{"compound": "fluorinated α-Al2O3(0001), with 15.3 F per nm²", "system": "ligand transfer F* + Zn(CH3)2 → CH3* + ZnF(CH3), which hands CH3 to a top Al atom (originally bonded to 3 O and 3 F), 1.37 nm² cell", "method": "r2SCAN+rVV10", "C-Al separation at the saddle point (bond formed in the reaction) [angstrom]": 2.00, "Zn-F separation at the saddle point (bond formed in the reaction) [angstrom]": 2.10, "interatomic Zn-C distance in the activated complex (bond cleaved by the reaction) [angstrom]": 2.25, "interatomic F-Al distance in the activated complex (bond cleaved by the reaction) [angstrom]": 1.73, "ν_imag of the transition state (lower bound) [cm-1]": 55}
{"compound": "reaction NbCp(CO)4* → NbCp(CO)3* + CO* on Si-terminated NbSi2(10-12)", "method": "optB88-vdW//rev-vdW-DF2", "remark": "this method puts whole depositions too far uphill; the surface itself rearranges", "reaction energy for separately adsorbed reactants and products [eV]": -1.44}
{"compound": "Gd-substituted wurtzite Al0.83Sc0.17N (4.17% cation-site substitution)", "system": "stress-free, one quasi-random Al38Sc8Gd2N48 cell", "method": "LDA", "remark": "not checked against measurements", "unit-cell parameter a [angstrom]": 3.191, "unit-cell dimension along the c axis [angstrom]": 4.993}
{"compound": "2L α-In2Se3 (tetrahedral sides inward, AcBbA/BcCaB → AcBbA/CaAbC sliding)", "system": "under a vertical pressure of 1 GPa, sites lettered from the bottom, anions in capitals", "method": "optB86b-vdW", "remark": "the same calculation in r2SCAN+rVV10 missed its lab check; a layer's own planes slip at some shifts, so it may keep its form only by symmetry; sensitive to the choice of valence shells", "shear soliton width (Frenkel-Kontorova model) [nm]": 2.73}
{"compound": "first transition state in the aqueous cleavage of the Sn-O bond of Sn(CH3)(OH)2-OSn(OH)2CH3 (a cluster model of a tin-oxo resist) by HF", "system": "3 further explicit waters, etchant at 1 mol/L, a path on which the metal first binds the new group; at this point: Sn-F forms", "method": "B3LYP-D4/C-PCM", "Sn–O(leaving group) distance [angstrom]": 1.996, "unsigned wavenumber of the imaginary mode [cm-1]": 61, "forming Sn–F bond distance [angstrom]": 3.130, "bond angle between the attacking and departing groups [°]": 78}
{"compound": "the gas-phase reaction GeMe3(StBu) → GeMe3 + StBu", "method": "a collision-limit estimate on ωB97M(2)//PBE0-D3(BJ)", "remark": "not checked against measurements", "log10 of an upper bound on the high-pressure rate constant in s⁻¹ at 200 °C": -17.5, "log10 of an upper bound on the high-pressure rate constant in s⁻¹ at 300 °C": -11.0, "log10 of an upper bound on the high-pressure rate constant in s⁻¹ at 400 °C": -6.5}
{"compound": "amorphous Si3N4 with F and NH surface densities of 4.3 and 4.3 nm⁻², respectively", "system": "etch step F2(g) → F (on a further H) + F (on a further N), with the surface's N-H parted, which frees HF (the first reaction of F2 near the Si-N back bond of (*N)SiF3; once the site has reacted with 2 HF), at a site with one Si that starts bonded to F at 1.57, F at 1.58, F at 1.58 and N at 1.67 Å, 1.16 nm² cell", "method": "r2SCAN+rVV10", "remark": "not checked against measurements; one patch of a glass that a learned potential made; one site of one small amorphous model; the surface is metastable, as it has a lower form", "initial-state adsorption energy Ead (negative for binding) [eV]": -0.15}
{"compound": "amorphous oxide with a metal composition of In:Ga:Zn = 4:2:3", "system": "O atom (bonded to 1 In and 2 Ga at 1.84 to 2.21 Å), defect-free, quenched sample 1", "method": "LAK on r2SCAN geometries", "remark": "such values missed their lab check; a learned potential made the glass", "C_Q (e²qQ/h) of ¹⁷O [MHz]": -4.63}
{"compound": "AbA BcB AbA BcB AbA BcB polytype of 6-layer MoS2", "system": "sites lettered from the bottom, anions in capitals", "method": "LDA", "remark": "not checked against measurements", "fixed lattice constant (a = a_monolayer) [angstrom]": 3.120, "electrostatic potential difference (vacuum above minus vacuum below) [mV]": -85.6, "out-of-plane polarization P_2D (positive upward) [pC/m]": -0.758}
{"compound": "the gas-phase dissociative ionization e⁻ + tBuCHO → (CH3)2CCHO⁺ + CH3 + 2 e⁻", "system": "parent molecule: 2,2-dimethylpropanal", "method": "r2SCAN-D4//ωB97X-D3(BJ)", "thermochemical threshold Eth(0 K) [eV]": 11.04}
{"compound": "reaction Ru(PhEt)(chd)* → Ru(cyclo[CH2CHCHCHCHCH])(PhEt)* + H* on Ru(10-15)", "system": "PhEt: ethylbenzene, chd: 1,3-cyclohexadiene", "method": "optB88-vdW//rev-vdW-DF2", "remark": "the same calculation in rev-vdW-DF2 missed its lab check", "apparent activation energy relative to the gas-phase reactant [eV]": -5.06}
{"compound": "InP", "space_group": "F-43m", "system": "Sc on In's site at the coherent twin boundary on (111), a rotation twin, charge 0", "method": "PBEsol on rescaled r2SCAN geometries (VASP)", "remark": "not checked against measurements", "ΔE_seg (site adjacent to the fault plane, nearest position, negative = segregation favored) [eV]": -0.036}
{"compound": "reaction MoF6(g) + 2 (CH3)3CNH2(g) → Mo(s) + 2 CH3C(CH2)CH3(g) + N2(g) + 6 HF(g)", "method": "ωB97M-V with measured sublimation enthalpies", "remark": "this method missed its lab check", "reaction enthalpy at 298 K [eV]": 1.83}
{"compound": "α-quartz SiO2", "space_group": "P3221", "system": "interstitial Si, charge +3, spin 1/2, about C1 symmetry, nucleus: O with 3 Si at 1.71 to 1.77 Å, 1.77 Å from the atom with the most spin", "method": "PBEsol on HSE06 geometries", "remark": "this charge is never the stable one", "a_iso(¹⁷O) [MHz]": -76.3, "uniaxial hyperfine constant b of the oxygen-17 nucleus (A∥ = a + 2b) [MHz]": -9.84, "¹⁷O quadrupolar coupling constant CQ [MHz]": 5.63, "Voronoi spin population of the atom [electrons]": 0.068}
{"compound": "the aqueous equilibrium [Pt(H2O)4]²⁺ + Cl⁻ ⇌ [PtCl(H2O)3]⁺ + H2O", "method": "r2SCAN-D4/SMD//B3LYP-D4 with 12 explicit outer waters", "remark": "the same calculation in ωB97M-V/SMD missed its lab check; the method's mean absolute error on like measurements is 1.9 log units", "log stability constant (log₁₀ K) at 25 °C": 5.6}
{"compound": "bare TiN(100) slab", "system": "reaction Hf(NEtMe)4 → C12H31HfN4* + H* (by C-H scission, with the H going to the surface's N; Hf(NEtMe)4 = tetrakis(ethylmethylamido)hafnium), 1.16 nm² cell, gas at 10 Pa", "method": "transition-state theory on r2SCAN+rVV10", "remark": "this method missed its lab check on sticking probabilities; crowded by its periodic images; with estimated vibrations", "log10 of the pre-exponential factor for the reaction from the adsorbed state in s⁻¹ at 250 °C": 12.8, "log10 of the rate constant from the adsorbed state in s⁻¹ at 250 °C": 2.1}
{"compound": "outward diffusion of H at the Si-terminated IrSi(011) surface", "system": "axes b < a < c, the most weakly bound atom of an adsorbed layer of 10.2 H atoms/nm² (8 per cell), with the others left on the surface, from its most stable site up to 2.15 Å deep to that on the surface, no tunneling", "method": "r2SCAN+rVV10 + harmonic transition-state theory on rescaled rev-vdW-DF2 geometries and vibrations", "remark": "not checked against measurements", "log10 of the rate coefficient in 1/s at 200 °C": 11.7, "log10 of the rate coefficient in 1/s at 300 °C": 12.0, "log10 of the rate coefficient in 1/s at 400 °C": 12.1}
{"compound": "GdScO3 perovskite", "system": "(001) film at +1% biaxial strain, space group P21/m, pseudocubic axes a ≤ b, single domain at 0 K and fixed strain", "method": "PBEsol", "remark": "not checked against measurements", "orientationally averaged static dielectric constant": 26.6, "static relative permittivity along the film normal": 23.3, "static εr (E ∥ a)": 26.3, "b-axis static dielectric constant": 30.3, "c-axis static κ": 23.2}
{"compound": "aqueous-phase reaction between H2O2 and Ge(OH)(GeH3)2(SiH3) forming H2O and Ge(OH)(GeH3)2(OSiH3)", "system": "undissociated molecules at 1 mol/L in pure water, no explicit solvent", "method": "ωB97M-V/SMD//B3LYP-D4", "remark": "checked against only a few measurements", "ΔG_rxn at 25 °C [kJ mol⁻¹]": -444.4, "electronic energy of reaction [kJ mol⁻¹]": -459.5}
{"compound": "RuAl", "space_group": "Pm-3m", "system": "free-standing 0.75 nm thick (100) film, 5 atomic layers, both faces Al-terminated, with 5.6 F atoms/nm² adsorbed in an ordered layer on the top face", "method": "PBEsol on rescaled r2SCAN geometries", "remark": "not checked against measurements", "E_ads per F atom (vs. ½ F2, negative = exothermic, ZPE excluded) [eV]": -4.48}
{"compound": "low-density amorphous InGaZnO4 (4.75 g/cm³)", "system": "O atom (bonded to 1 In, 1 Ga and 2 Zn at 1.84 to 2.20 Å), defect-free, quenched sample 1", "method": "r2SCAN", "remark": "such values missed their lab check; a learned potential made the glass", "C_Q (e²qQ/h) of ¹⁷O [MHz]": 4.37, "EFG asymmetry parameter η": 0.54}
{"compound": "aqueous Si-O scission with OH⁻ as the etching species (SiF3-OSi(OH)2F cluster for SiO2)", "system": "3 further explicit waters, etchant at 1 mol/L, associative path", "method": "r2SCAN-D4/SMD//B3LYP-D4", "remark": "this method missed its lab check", "Gibbs energy of the fourth transition state relative to the separated reactants (Si-O breaks and 3 H transfers, 25 °C) [kJ/mol]": -36.7, "Gibbs energy ΔG of the post-reactive complex relative to the reactants at infinite separation (25 °C) [kJ mol⁻¹]": -89.5}
{"compound": "180° polarization domain wall on the (010) plane of orthorhombic HfO2 (space group No. 29, Pca2_1)", "system": "with the tetragonal pattern reversed and the polar layers in register, which is locally Pbca, at +2% biaxial strain across the polar axis", "method": "r2SCAN", "remark": "not checked against measurements", "domain wall formation energy (DWE) [mJ/m²]": 27.7, "wall-migration energy barrier for a single step of the entire wall, with O moving across the cation plane [mJ/m²]": 268.9, "polarisation change across the domain wall, with oxygen crossing the cation plane [μC cm⁻²]": 145.9}
{"compound": "ZrO2", "space_group": "P42/nmc", "system": "F on O's site, with the pure elements as reservoirs", "method": "rev-vdW-DF2 with HSE06 band edges", "remark": "not checked against measurements", "midgap formation energy [eV]": -0.99, "equilibrium charge state for a mid-gap Fermi level [e]": 1}
{"compound": "a free-standing (010) film of 6 cation layers cut from polar orthorhombic (Pca21) Hf0.5Zr0.5O2", "system": "polar axis c, Hf and Zr in alternate planes, with 1 HF taken up on each face per 27 Å² cell", "method": "r2SCAN+rVV10", "remark": "not checked against measurements", "d_1,2 (cation layers numbered from the surface, mean of both surfaces) [angstrom]": 2.312, "d_2,3 (cation layers numbered from the surface, mean of both surfaces) [angstrom]": 2.701, "d_3,4 (cation layers numbered from the surface, mean of both surfaces) [angstrom]": 2.331}
{"compound": "Pd5B2", "space_group": "C2/c", "method": "rev-vdW-DF2", "remark": "not checked against measurements; counts from a falsely ferromagnetic state of an element", "harmonic formation enthalpy at 298 K [eV per atom]": -0.268}
{"compound": "Si dangling bond (backed by three O) near the interface of nitrided SiO2 on Si0.75Ge0.25(110) strained to Si", "system": "6.1 Å into the amorphous SiO2 from interface 1", "method": "r2SCAN", "remark": "one site in one model; shallow levels aren't counted", "charge state stable throughout the band gap of Si0.75Ge0.25 [e]": 0.00}
{"compound": "vacant O site near the junction of SiO2 with the (001) surface of Si", "system": "0.0 Å into the Si from interface 1, total charge 0, reaction: Si-Si + H2 → Si-H + H-Si", "method": "RPBE", "remark": "one path at one site in one model; the reactants have a lower arrangement; not checked against measurements", "initial-state energy, EIS, with the lone neutral site and H2 in the gas phase as the energy zero [eV]": 1.13}
{"compound": "Si(001)-(2×1) with no spectator adsorbates around the reaction site", "system": "reaction SiH2Cl* → SiH2* + Cl* (decomposition of an adsorbed fragment; the group's Cl moves to a surface Si atom that is three or more bonds from its site, and its Si atom bonds to a surface Si atom that is two bonds from its site) at the two atoms of one dimer (Ge-SiH2Cl and Ge-Cl), 2.36 nm² cell", "method": "r2SCAN+rVV10", "remark": "not checked against measurements", "ΔEr to the product at the lowest-energy site found [eV]": -0.86}
{"compound": "LaGaO3 perovskite", "system": "stress-free, space group Pnma, pseudocubic axes a ≤ b ≤ c, single domain at 0 K and fixed strain", "method": "r2SCAN+rVV10 with PBEsol's Born charges and ε∞", "static εr (E ∥ a)": 24.7, "b-axis static dielectric constant": 27.3, "c-axis static κ": 27.3}
{"compound": "isolated neutral Mg–Si diatomic system", "system": "lowest electronic state found, relative to the separate atoms", "method": "scalar-relativistic LDA", "remark": "not checked against measurements", "interaction potential at an internuclear distance of 2.4 Å [eV]": -1.465}
{"compound": "α-Ti", "system": "Vac_Ti-mediated Re_Ti diffusion, path: the lowest for long-range travel within one plane", "method": "r2SCAN", "remark": "a rival form or path lies close; the same calculation in PBEsol missed its lab check", "ΔVm (> 0 if the migration barrier rises under compression) [Å³]": -0.8, "dE_m/dε for in-plane biaxial strain, (001) plane (ε > 0 in tension) [meV/%]": 3, "smallest signed change in migration barrier per unit tensile strain over all orientations, uniaxial stress along [100] [meV/%]": -33, "upper limit over orientations of the slope of hopping barrier versus tensile strain, uniaxial loading along [100] [meV/%]": 61}